First-principles data

[SevenNet-l3i5 (machine-learned potential)] Sr2NiCuSb2 (space group #187), Co_Ni, substitution level 1/4: energy of substitution = 0.85 eV
[DFT (PBEsol)] ordered Hf0.5Zr0.5Ir3 (space group #123), W_Zr, substitution level 1/4: energy of substitution = 1.06 eV
[DFT-LDA] Tl2ZrBr6 (space group C2/m), Cd substituting for Tl, 1 in 8 (remark: doubtful: it includes the strain energy of another functional's geometry): energy of substitution = 1.59 eV
[r2SCAN+SOC] Hf3NbMo2N6 (space group R3), Ta substituting for Nb, 1 in 4: energy of substitution = 0.08 eV
[r2SCAN meta-GGA] Cu2InGaS4 (space group I-42m), Hg substituting for Cu, 1 in 8 (remark: doubtful: two programs disagree under PBEsol): energy of substitution = 1.93 eV
[DFT (PBEsol)] germanium telluride (GeTe), As_Te (2-fold site) in a sheet, substitution level 1/16 (remark: doubtful): energy of substitution = 0.79 eV
[DFT (PBEsol)] LiSc2NbN4 (space group Fmm2), C substituting for N (next to 1 Li, 1 Nb and 4 Sc), 1 in 16: energy of substitution = 4.04 eV
[r2SCAN meta-GGA] iron(II,III) oxide (Fe3O4) (space group #38), Al_Fe (site 1 of 2), substitution level 1/18: energy of substitution = -3.03 eV
[DFT-LDA] Ir2CuO6 (space group #136), S_O (site 1 of 2), substitution level 1/24 (remark: doubtful: it includes the strain energy of another functional's geometry): energy of substitution = 2.12 eV
[DFT (PBEsol)] zinc molybdate (ZnMoO4) (space group #14), Nb_Mo, substitution level 1/4: energy of substitution = 0.75 eV
[HSE06 hybrid DFT] CuAlTe2 (space group I-42d), Ge substituting for Te, 1 in 16 (remark: doubtful: it includes the strain energy of another functional's geometry): energy of substitution = 2.79 eV
[HSE06 hybrid DFT] Sc3MnS6 (space group #146), Pb_Sc (site 1 of 3), substitution level 1/9: energy of substitution = 5.00 eV